Compound; Space group; System; Functional; Remark; Result
monoclinic CaZrGeO₅; C2/c; -; r2SCAN meta-GGA; -; conduction-band effective mass 0.53 m0
trigonal Mg₃Be₃Se₄Te₂; P3m1; at the lattice parameters of Cd₃Be₃Se₄Te₂; r2SCAN meta-GGA; -; lowest q = 0 optical phonon frequency ν_opt (minus sign if imaginary) 30.99 cm-1
monoclinic AlGa₂P₂Sb; Cm; -1% isotropic strain within the (100) plane; LAK; -; computed E_g (direct) 1.296 eV
ScMnAsO; P4/nmm; -0.5% biaxial strain in the (001) plane; HSE06 hybrid DFT; -; computed bandgap 0.00 eV
cubic YInF₆; Fm-3m; -; DFT (PBEsol); without LO-TO splitting; highest optical phonon frequency at Γ 607 cm-1
W5Pt; Cmmm; -; WC; -; enthalpy of formation 0.10 eV atom⁻¹
MnFeZnAl3; I4/mmm; -; HSE06 hybrid DFT; doubtful: it relaxed to a cell whose proportions differ from the given one's by over 8%; enthalpy of formation -0.02 eV atom⁻¹
hexagonal BaNiIn; P6₃/mmc; -; HSE06 hybrid DFT; -; D(E) averaged from about 0.2 eV below to about 0.2 eV above E_F 0.650 states/eV per atom
tetragonal Mg₂Zr₂Cd; I4/mmm; at the lattice parameters of Mg₂Zr₂Zn; r2SCAN meta-GGA; -; D(E) averaged from about 0.2 eV below to about 0.2 eV above E_F 0.775 states/eV per atom
monoclinic HfGe₃O₈; Pm; -; DFT (PBEsol); -; volume 13.9 A^3/atom
ZrTiCu4In2; P4/mmm; -; r2SCAN meta-GGA; -; enthalpy of formation -0.22 eV atom⁻¹
monoclinic Ag₂Hf₂NbPO₁₀; C2; -; MACE-MPA-0 (machine-learned potential); -; highest Gamma-point phonon wavenumber of the calculated cell 949.3 cm-1
tetragonal Ba₂Sc₂P₂N; I4/mmm; -; HSE06 hybrid DFT; -; computed bandgap 0.00 eV
tetragonal RbNaCdTe₂; I-4m2; -; SevenNet-0+D3(BJ) (machine-learned potential); -; volume 33.0 A^3/atom
tetragonal Ga₂AlP₂As; I-4m2; -; DFT-LDA; -; enthalpy of formation -0.43 eV atom⁻¹
SrMgIn2; Fm-3m; -; DFT-LDA; -; B_0 41 GPa